{"formula": "La₂CuP₂O", "sg": "No. 12", "case": "biaxially strained by -1% in the (001) plane", "xc": "r2SCAN", "density of states within about 0.4 eV of the Fermi energy [states/eV per atom]": 0.106, "elastic strain energy [meV per atom]": 2.892, "average in-plane stress (tensile positive) [GPa]": -2.191}
{"formula": "NbPd₆Cu", "sg": "No. 38", "case": "biaxially strained by +3% in the (010) plane", "xc": "r2SCAN", "density of states within about 0.4 eV of the Fermi energy [states/eV per atom]": 0.695, "elastic strain energy [meV per atom]": 24.85, "average in-plane stress (tensile positive) [GPa]": 8.583}
{"formula": "Ti₂Ru₄Ni₂Al₃Si", "sg": "No. 107", "case": "biaxially strained by -2% in the (001) plane", "xc": "PBEsol", "density of states within about 0.4 eV of the Fermi energy [states/eV per atom]": 0.430, "elastic strain energy [meV per atom]": 14.71, "average in-plane stress (tensile positive) [GPa]": -8.972}
{"formula": "Ni5S5O3", "sg": "Cm", "xc": "LDA", "density of states within about 0.4 eV of the Fermi energy [states/eV per atom]": 0.656}
{"formula": "IrNi₃Au₆Al₂", "sg": "No. 156", "xc": "r2SCAN+rVV10", "density of states within about 0.4 eV of the Fermi energy [states/eV per atom]": 0.611}
{"formula": "Sc8Au6InGa", "sg": "C2/m", "xc": "PBEsol", "density of states within about 0.4 eV of the Fermi energy [states/eV per atom]": 0.839}
{"formula": "Pd₈Si₂Bi", "sg": "No. 12", "xc": "r2SCAN+SOC", "density of states within about 0.4 eV of the Fermi energy [states/eV per atom]": 0.376}
{"formula": "Mn₃AuN", "sg": "No. 115", "case": "biaxially strained by -1.5% in the (110) plane", "xc": "PBEsol", "density of states within about 0.4 eV of the Fermi energy [states/eV per atom]": 0.874, "max. atomic spin moment ms [μB]": 2.879, "elastic strain energy [meV per atom]": 4.567, "average in-plane stress (tensile positive) [GPa]": -4.244}
{"formula": "Mn2Co3Pt4Ni3", "sg": "P2/m", "case": "+4.5% biaxial strain in the (001) plane", "xc": "MGGAC", "density of states within about 0.4 eV of the Fermi energy [states/eV per atom]": 0.623, "spin polarisation near the Fermi level [%]": -55.00, "max. atomic spin moment ms [μB]": 3.776}
{"formula": "C10H12Cl2AuN4O2", "sg": "P-1", "xc": "PBEsol", "remark": "doubtful: a missing or small moment may come from starting with too little spin, or none", "density of states within about 0.4 eV of the Fermi energy [states/eV per atom]": 0.089}
{"formula": "CuAg7", "sg": "I4/mmm", "xc": "r2SCAN", "remark": "doubtful", "density of states within about 0.4 eV of the Fermi energy [states/eV per atom]": 0.275}
{"formula": "Au2InSeS2", "sg": "Cc", "case": "on the lattice of Cu2InSeS2", "xc": "r2SCAN", "density of states within about 0.4 eV of the Fermi energy [states/eV per atom]": 0.392}